Computed values

The complex formed by Mn at the Ga position and a F interstitial in GaN (charge 0, spin 3/2, about Cs symmetry, nucleus: Ga with 4 N at 1.94 to 1.98 Å, 3.22 Å from the atom with the most spin, mean of 2 alike) was studied in DD-PBE0 on HSE06 geometries, where its ⁶⁹Ga quadrupolar coupling constant C_Q equals 8.49 MHz and its net unpaired spin inside the atomic Voronoi polyhedron equals 0.007 electrons.
Within DD-PBE0 on HSE06 geometries, the complex formed by Ca at the Ga position and In at the Ga position in β-Ga2O3 [C2/m, No. 12] (charge 0, spin 1/2, on the Ga site with 6 O at a mean 2.00 Å and the Ga site with 6 O at a mean 2.00 Å, about C1 symmetry, nucleus: Ga with 4 O at 1.81 to 1.90 Å, 1.9 Å from the atom with the most spin) is found to have a ⁶⁹Ga quadrupolar coupling constant C_Q of 36.6 MHz and a net unpaired spin inside the atomic Voronoi polyhedron of -0.005 electrons.